## Cu2O(100) surface with 5.6 bridging OH per nm² (a model of copper's native oxide), on which O-H* + MoO2Br2 has given O-MoO2Br* + HBr, carrying that product, reaction MoO2Br* + H2 → MoHO2* + HBr, 1.43 nm² cell
r2SCAN+rVV10 results
H–Br separation at the saddle point for the bond that forms: 1.73 angstrom
Mo–H separation at the saddle point for the bond that forms: 1.84 angstrom
H-H separation in the transition state, bond broken in the reaction: 1.00 angstrom
d_TS(Mo–Br) of the bond cleaved in the reaction: 3.08 angstrom
TS imaginary frequency (lower bound): 263 cm⁻¹
zero-point vibrational energy (ZPVE) correction to the transition-state energy vs separated reactants: 0.06 eV